Calculated properties

According to DFT (r2SCAN), AgIrBa$_{6}$ (P$\bar{3}$1c) has a mean Bader charge (Ba) of 0.67 e, a mean Bader charge (Ir) of -2.38 e and a mean Bader charge (Ag) of -1.60 e.

At the DFT (r2SCAN) level, InSbS$_{4}$ (Imma) shows an elastic constant (C11) of 99.0 GPa, an elastic constant (C12) of 13.5 GPa, an elastic constant (C13) of 28.4 GPa, an elastic constant (C22) of 68.6 GPa, an elastic constant (C23) of 29.6 GPa and an elastic constant (C33) of 63.0 GPa.

At the r²SCAN+rVV10 level, NpIBr6 (No. 12) shows a band centre from the valence band top (filled shells, Br 4p) of -1.77 eV.

According to DFT (r2SCAN), Ga$_{2}$Au$_{2}$AgCu$_{2}$ (C2/m) has an electrons per atom (filled shells, Ga 4s) of 1.3, a band centre from the Fermi level (filled shells, Ga 4s) of -6.92 eV, an electrons per atom (filled shells, Ga 4p) of 2.6 and a band centre from the Fermi level (filled shells, Ga 4p) of -4.26 eV.

According to r²SCAN shifted to the HSE06 gap, Ba3NpZr2O9 (P-3m1) has a refractive index at long wavelengths of 2.02, an electronic permittivity of 4.08, a refractive index at 589 nm of 2.07, a birefringence at long wavelengths of 0.004, a birefringence at 589 nm of 0.007 and a Abbe number of 29.

At the DFT (r2SCAN) level, Sm(HCO2)3 (R3m) shows a distance to the next valence band of 0.00 eV.

At the DFT (r2SCAN) level, Al$_{3}$AgSr (I4mm) shows a wavelength (dip in reflectance) of 490 nm and a reflectance (dip in reflectance) of 48 %.

According to DFT (r2SCAN), Nb2PtGa (P21/m) has a shear modulus of 59.2 GPa, a Young's modulus of 161 GPa, a Poisson ratio of 0.36, a density of 11.5 g/cm³, a hydrostatic bulk modulus of 195 GPa and a universal anisotropy index of 0.76.

According to DFT (r2SCAN), HfZr3O8 (I-42m) has an electrons per atom (filled shells, Hf 5d) of 1.6, a band centre from the valence band top (filled shells, Hf 5d) of -3.16 eV, an electrons per atom (filled shells, Zr 4d) of 1.7, a band centre from the valence band top (filled shells, Zr 4d) of -3.10 eV, an electrons per atom (filled shells, O 2p) of 4.9 and a band centre from the valence band top (filled shells, O 2p) of -2.12 eV.

According to DFT (r2SCAN), PtMgGe$_{2}$ (Cmcm) has a plasma frequency of 4.58 eV, a rms Fermi velocity of 7.28 ×10⁵ m/s, a resistivity times mean free path of 18.0 ×10⁻¹⁶ Ω m², a lowest plasma frequency of 4.25 eV, a highest plasma frequency of 4.86 eV and a resistivity times mean free path along best axis of 16.5 ×10⁻¹⁶ Ω m².

At the r²SCAN+U level, NiLiF$_{4}$ (C2/m) shows a mean Bader charge (Li) of 0.92 e, a mean Bader charge (Ni) of 1.75 e and a mean Bader charge (F) of -0.67 e.

According to r²SCAN shifted to the HSE06 gap with spin–orbit coupling, PtRbCsH$_{2}$ (R3m) has a refractive index at 589 nm (across c) of 2.09 and a refractive index at 589 nm (along c) of 1.91.